Sn-for-Co substitution at the Σ11 (113)[11̄0] symmetric tilt grain boundary in cubic fluorite-type CoSi₂, A = 0.94 nm² per solute by DFT (r2SCAN) (remark: not checked against measurements) => solute binding energy at the most stable site relative to a substitutional site in bulk CoSi₂, negative if bound -0.96 eV
Cu substituting for Co at the coincidence interface of Si-terminated CoSi2(111) with N-terminated WC-type TaN(0001), substitutional solute on the Co sublattice at 1.0 Å from the interfacial plane, 0.86 nm² per solute, 7:12 supercell matching, rotation 10.9°, in-plane strain in TaN of -2.2% and -2.2% by DFT (r2SCAN) (remark: not checked against measurements; an idealized interface, with no sites tried inside the TaN; a lower structure may exist; the clean interface may be only metastable) => E_seg relative to a substitutional site in bulk CoSi₂ (negative if bound) -0.10 eV
B substituting for Si at the coincidence interface of Si-terminated CoSi2(111) with Si-terminated 3C-SiC(111), one solute atom per 1.10 nm², matched at 9:13 surface cells, rotated by 13.9°, SiC strained by 1.5% and 1.5% by DFT (PBEsol) (remark: not checked against measurements; an idealized interface, with no sites tried inside the SiC; the solute relaxes over 1 Å off that site) => solute binding energy at the most stable site relative to a substitutional site in bulk CoSi₂, negative if bound -0.67 eV
Cl substituting for Si at the coincidence interface of Si-terminated CoSi2(111) with Ru(0001), one solute atom per 0.86 nm², matched at 7:13 surface cells, rotated by 5.2°, Ru strained by 2% and 2% by RPBE (remark: not checked against measurements; an idealized interface, with no sites tried inside the Ru) => solute binding energy at the most stable site relative to a substitutional site in bulk CoSi₂, negative if bound -0.29 eV
P substituting for Si at the coincidence interface of Si-terminated CoSi2(111) with β-Si3N4(0001), substituting on the most compressed Si site, one solute atom per 0.49 nm², matched at 4:1 surface cells, rotated by 0°, Si3N4 strained by -1.2% and -1.2% by DFT (r2SCAN) (remark: not checked against measurements; an idealized interface, with no sites tried inside the Si3N4) => E_seg relative to a substitutional site in bulk CoSi₂ (negative if bound) 0.45 eV
Cl substituting for Co at the coincidence interface of Si-terminated CoSi2(111) with two sheets of graphene, one solute atom per 1.10 nm², matched at 3:7 surface cells, rotated by 10.9°, graphene strained by 0.1% and 0.1% by rev-vdW-DF2 (remark: not checked against measurements; an idealized interface, with no sites tried inside the graphene; the solute relaxes over 1 Å off that site) => solute binding energy at the most stable site relative to a substitutional site in bulk CoSi₂, negative if bound -2.88 eV